DFT results

fluorinated (111) facet of bixbyite In2O3 carrying 3.4 F per square nanometre, ligand transfer F* + AlH(CH3)2 → H* + AlF(CH3)2, which hands H to a top In atom (originally bonded to 3 O and 3 F), A = 1.78 nm² per surface cell by r2SCAN+rVV10 => new hydrogen–indium bond length in the product 1.97 Å